compound, space group, method, ΔH_f [eV atom⁻¹]
AsLiSTe, Pm, r2SCAN+D4, -0.57